Simulation summary

methylated amorphous SiO2 (a model of SiOCH), with 2.8 Si-CH3 and 1.4 OH per nm², tricarbonyl(trimethylenemethane)ruthenium adsorbed on a full inhibitor layer of methanesulfonic acid (bound by MeSO3H + OH* → CH3SO3* + H2O; 0.7 per nm²), 1.45 nm² cell by optB88-vdW//r²SCAN+rVV10 (remark: not checked against measurements; one patch of a glass that a learned potential made; the slab may have a lower form) → molecular adsorption energy (negative if bound) -0.65 eV
(110)-oriented W with a (2×1) superstructure of O in threefold hollows (one O per two surface W atoms), (cyclopentadienyl)tris(dimethylamido)hafnium adsorbed, slab cell with a surface area of 1.13 nm² by RPBE//r²SCAN+rVV10 (remark: not checked against measurements; crowded by its periodic images) → molecular adsorption energy (negative if bound) 2.00 eV
clean (0001) surface of ruthenium, tricarbonyl(trimethylenemethane)ruthenium adsorbed on a full inhibitor layer of CF3COOH (bound by CF3COOH → C2O2F3* + ½ H2; 6.3 per nm²), slab cell with a surface area of 1.57 nm² by r²SCAN+rVV10 (remark: not checked against measurements) → molecular adsorption energy (negative if bound) -0.36 eV
beta-Si₃N₄ (0001) with 6.0 OH and 6.0 NH groups per nm², HfCl4 adsorbed on a full inhibitor layer of (dimethylamino)trimethylsilane (bound by SiMe3(NMe2) + H* → SiC3H9* + C2H7N; 2.0 per nm²), less one molecule per cell,, slab cell with a surface area of 1.50 nm² by ωB97M-V//r²SCAN+rVV10 (remark: not checked against measurements; includes a rearrangement of the surface; the slab has a lower form) → molecular adsorption energy (negative if bound) -1.93 eV